compound, space group, case, theory, remark, substitution energy [eV]
Au5Sn, R32, "Pb substituting for Sn, 1 in 4", PBEsol, -, 0.56
cubic MgO₂, #205, "Mg-site Ru, 1 in every 8 substituted", r2SCAN, -, 4.30
rhombohedral ordered ZnS₀.₅Te₀.₅, #160, "S-site P (site 1 of 2), 1 in every 8 substituted", r2SCAN, -, 1.70
pyrite-type PdN₂, -, "N-site F, 1 in every 32 substituted", SevenNet-0 (machine-learned potential), -, -0.73
hexagonal Zr₃O, #182, "O-site Se, 1 in every 6 substituted", SevenNet-0 (machine-learned potential), -, 4.22
SrZn2Al5, Immm, "Cd substituting for Al (7-fold site), 1 in 20", r2SCAN+D4+SOC, doubtful: it includes the strain energy of another functional's geometry, -0.01
Ru4Cu3O12, Im-3, "S substituting for O, 1 in 24", HSE06, -, 1.93
tetragonal BiPd₆La, #123, "Pd-site Ni (next to 4 La and 8 Pd), 1 in every 24 substituted", MACE-MPA-0 (machine-learned potential), -, 1.12
monoclinic ordered KTa₀.₅Nb₀.₅O₃, #8, "Ta-site Mo, 1 in every 4 substituted", r2SCAN+D3(BJ)-ATM, -, 4.05
tetragonal Al₄CuMo, #139, "Al-site Cd, 1 in every 16 substituted", MACE-MPA-0 (machine-learned potential), -, 0.89
HgZn6S5Se2, Cm, "As substituting for S (site 1 of 5), 1 in 15", r2SCAN, -, 2.47
Sr2CuO3, Immm, "H substituting for O (next to 1 Cu), 1 in 15", MACE-MPA-0 (machine-learned potential), -, 3.18
tetragonal InPd₄Y₅, #123, "Y-site Sr (14-fold site), 1 in every 20 substituted", HSE06, doubtful, 0.74
HfNi2B2, I4/mmm, "Ti substituting for Hf, 1 in 5", PBEsol, -, 0.38
rhombohedral AgNaF₂, #166, "Na-site Mg, 1 in every 7 substituted", HSE06, doubtful: it includes the strain energy of another functional's geometry, -1.50
monoclinic Pd₅Ge, #12, "Pd-site Ag (next to 2 Ge and 9 Pd), 1 in every 30 substituted", PET-MAD-S 1.6 (machine-learned potential), -, 0.57
B20 NiSi, P213, "Mg substituting for Ni, 1 in 16", PET-OMat-S (machine-learned potential), -, 2.34
rhombohedral NbLiO₃, #161, "Nb-site La, 1 in every 8 substituted", PET-OMat-S (machine-learned potential), -, 3.31
monoclinic Ge₂Si₁₃C, #8, "Si-site P (site 13 of 13), 1 in every 39 substituted", PET-OMat-S (machine-learned potential), -, -0.06
orthorhombic Nb₃LiO₈, #63, "Li-site Pt, 1 in every 4 substituted", HSE06, -, 5.23
monoclinic Al₂Ga₅As₄Sb₃, #8, "As-site Te (site 4 of 4), 1 in every 12 substituted", r2SCAN, doubtful, 0.81
α-AuTi, -, "Au-site Pb, 1 in every 16 substituted", HSE06, -, 1.13
trigonal ordered Rb₀.₅K₀.₅AgTe, #164, "Ag-site Co, 1 in every 8 substituted", r2SCAN, -, 1.19
tetragonal Ta₄N₅, #87, "N-site C (4-fold site), 1 in every 20 substituted", PBEsol, -, 1.92